[ωB97M-V/SMD//B3LYP-D4] the aqueous oxidation of the Si-H bond of Si(SiH3)2(OH)-H (a cluster model of silicon) by ClO⁻, 3 further explicit waters, etchant at 1 mol/L, multistep oxidation (remark: this method missed its lab check; the change with temperature is unreliable; only the oxidant's O transfer was searched, and its Cl transfer may be much faster): effective activation Gibbs energy at 80 °C (maximum rise above the lowest preceding minimum, reactants included) = 82.0 kJ mol⁻¹, log₁₀(k_TST/s⁻¹) per bond (80 °C, [etchant] = 1 M) = 0.7
[HSE06 on r²SCAN geometries] interstitial Rh in amorphous La2Si2O7, EF = E_CBM − Eg/2 (remark: not checked against measurements; a learned potential made the glass): thermodynamically stable charge state = 1 e
[DFT-PBEsol] InGaZnO4 (amorphous, surface OH: 6.9 nm⁻²), band of the bend of OH bonded to two Zn (mixed with the bend of OH bonded to Ga; bend of OH bonded to Al and Zn; the higher in wavenumber of 2 such; one mode per cell) at the reacting site after the step O-AlCl2* + H2O → O-AlCl(OH)* + HCl (earlier: AlCl3 monomer binds at O-H and loses Cl as HCl), cell area 1.2 nm² (remark: not checked against measurements; one small patch, and a learned potential made the glass; the product may have lower forms): IR intensity per cell from the dynamic dipole normal to the surface = 12 km/mol
[binary-encounter-Bethe (BEB) theory on G0W0 levels//ωB97X-D3(BJ)] gaseous BCl2(hmds), name: (bis(trimethylsilyl)amino)dichloroborane (remark: not checked against measurements): electron ionization (EI) cross-section peak energy = 70 eV
[DFT-r2SCAN] AlTi2N [P6_3/mmc, #194], interstitial O diffusion, highest TS for 2D diffusion in the (001) plane, O coordination: 2 Al + 1 Ti: shortest O-Al interatomic distance = 1.83 Å, shortest O-Ti interatomic distance = 1.95 Å, O offset from the nearest ideal Al position = 1.62 Å, O jump distance = 1.95 Å
[DFT-r2SCAN] Fe at the Σ3 (112)[1-10] symmetric tilt grain boundary in fcc Cu, one solute atom per 0.63 nm² (remark: only its sign was checked against measurements): change in ideal work of separation per segregant atom, Rice-Wang thermodynamic model, segregant at its most favourable site on either fracture surface (negative if embrittling) = 0.03 eV, solute-induced change in work of separation, with the solute at its most stable site on either fracture surface = 0.01 J/m²
[PW6B95-D3(BJ)//ωB97X-D3(BJ)] post-abstraction complex for WOF4 + GeH3 → WOF3 + GeH3F (gas phase), S = 1/2 (remark: not checked against measurements; strong spin-orbit coupling is left out): relative enthalpy at 298 K (vs. separated reactants) = -79.6 kJ mol⁻¹
[RPBE on rescaled r²SCAN geometries] Al2Au [Fm-3m, #225], freestanding (110) thin film (t = 2.34 nm), thickness of 11 atomic planes (remark: this method missed its lab check on elements' work functions): work function = 4.43 eV